First-principles data

According to DFT (PBE), Li₂CdZnP₂ [R3m] (-4.5% uniaxial strain along [1-100]) has a lattice parameter along the a axis of 4.073 Å, a lattice parameter c of 20.83 Å, a density ρ of 4.109 g/cc, a mean nearest-neighbour distance of 2.491 Å, a shortest bond length from Li to its first coordination sphere of 2.469 Å and a d_max from Li to its first coordination shell of 2.983 Å.

According to DFT (PBE), Mo₂Co [Fm3̄m] (at 8 GPa) has a density of states within about 0.2 eV of the Fermi energy of 1.223 states/eV per atom.

According to DFT (PBEsol), Y₂Sc₅InN₈ [Cmmm] (+2.25% shear strain between [010] and [001]) has an energy relative to the unstrained structure of 2.675 meV atom⁻¹ and a shearing stress (τ) of 3.126 GPa.

At the rSCAN level, NiAgIn [P3m1] (-2% uniaxial strain along [1-100]) shows a calculated band-gap energy of 0.00 eV.

According to revPBE, CdAl [Fd3̄m] has a V/N of 21.2 A^3/atom.

According to SevenNet-l3i5 (machine-learned potential), GaB₃P₂Sb₂ [R3m] (remark: without LO-TO splitting) has a highest optical phonon frequency at Γ of 815 1/cm.

At the DFT (PBE) level, FePtPdNi [Pmmm] (at 4 GPa) shows a lattice parameter along the a axis of 3.647 Å, a lattice parameter b of 3.820 Å, a lattice parameter c of 3.843 Å, a density ρ of 12.90 g/cc, a mean nearest-neighbour distance of 2.641 Å and a shortest bond length from Ni to its first coordination sphere of 2.641 Å.

At the SevenNet-l3i5 (machine-learned potential) level, GeAsO₃ [Fm3̄m] (remark: without LO-TO splitting) shows a highest optical phonon frequency at Γ of 672 1/cm.